DFT results

| Crystal | Space group | System | Theory | Remark | Substitution energy [eV] |
|---|---|---|---|---|---|
| CuInGe2O6 | R3 | Pb on the Cu site, 1 in 4 | LDA | doubtful: it includes the strain energy of another functional's geometry | 0.41 |
| CaLa2ThN4 | I4/mmm | Ce on the Th site, 1 in 4 | MS1 | doubtful: it includes the strain energy of another functional's geometry | 0.40 |
| wurtzite CdTe | - | Ga on the Cd site, 1 in 18 | PBEsol | doubtful | 0.86 |
| Ag5Cu3 | Pmm2 | Au on the Cu site (site 2 of 2), 1 in 12 | PBEsol | - | -0.19 |
| AuAl | Cmcm | Cd on the Al site, 1 in 12 | PET-OMAD-S (machine-learned potential) | - | 0.57 |
| ZrNbCo4 | F-43m | W on the Zr site, 1 in 4 | rMS-RPBEl | doubtful: it includes the strain energy of another functional's geometry | 0.77 |
| Mn5Si3-type Y5Si3 | - | Na on the Y site (15-fold site), 1 in 20 | r2SCAN | - | 1.74 |
| In4PAs3 | Pm | S substituting for P, 1 in 4 | HSE06 | doubtful: it includes the strain energy of another functional's geometry | 0.38 |
| kesterite Cu2ZnGeS4 | I-4 | Pb substituting for Zn, 1 in 5 | AM05 | doubtful: it includes the strain energy of another functional's geometry | 1.76 |
| CoNi2Ga6 | P-3m1 | Au on the Ni site, 1 in 8 | r2SCAN | doubtful | 0.27 |
| TiMo3N4 | P63/mmc | S on the N site (next to 6 Mo), 1 in 16 | r2SCAN+D3(BJ)-ATM | - | 1.59 |
| ZrS2I2 | - | Cl on the I site in a sheet, 1 in 12 | PET-OMat-S (machine-learned potential) | - | -1.08 |